| formula | functional | density of states within about 0.4 eV of the Fermi energy [states/eV per atom] |
|---|---|---|
| rocksalt zirconium carbide | rSCAN | 0.140 |